Simulation summary

Formula  Symmetry  System  Method  Remark  Result
aluminum nitride AlN  -  complex of a Ti substitutional on Al and a H interstitial defect (Ti_Al–Hᵢ), total magnetization (μB): 0 for q = +2, 1 for q = +1, metastable minimum for q = +1  r2SCAN meta-GGA  one charge is never the lowest (negative U); the pair isn't bound at some charges; such values missed their lab check  relaxation energy in charge state +2, from the equilibrium geometry of charge state +1 0.81 eV; Huang–Rhys factor for lattice relaxation after the charge-state change +1 → +2, evaluated in charge state +2 11; effective phonon energy ħΩ in charge state +2, along the +2/+1 configuration coordinate 66 meV; relaxation energy in charge state +1, from the equilibrium geometry of charge state +2 0.79 eV; Huang–Rhys factor for lattice relaxation after the charge-state change +2 → +1, evaluated in charge state +1 12; effective phonon energy ħΩ in charge state +1, along the +2/+1 configuration coordinate 61 meV
4H-SiC  #186  complex of the Si vacancy and a H interstitial defect (V_Si–Hᵢ), quasi-cubic Si site, spin moment 1 μB in charge state -2 and 0 μB in charge state -3  HSE06 hybrid DFT  such values missed their lab check  relaxation energy in charge state -2, from the equilibrium geometry of charge state -3 0.36 eV; Huang–Rhys factor for lattice relaxation after the charge-state change -3 → -2, evaluated in charge state -2 4.9; effective phonon energy ħΩ in charge state -2, along the -2/-3 configuration coordinate 65 meV; relaxation energy in charge state -3, from the equilibrium geometry of charge state -2 0.41 eV; Huang–Rhys factor for lattice relaxation after the charge-state change -2 → -3, evaluated in charge state -3 5.3; effective phonon energy ħΩ in charge state -3, along the -2/-3 configuration coordinate 70 meV
hafnium oxide HfO₂  #29  In substitutional on Hf (In_Hf), total magnetic moment 0 μB for q = -1 and 1 μB for q = -2  HISS  one charge is never the lowest (negative U); from an extrapolated curve; such values missed their lab check  relaxation energy in charge state -2, from the equilibrium geometry of charge state -1 1.04 eV; Huang–Rhys factor for lattice relaxation after the charge-state change -1 → -2, evaluated in charge state -2 26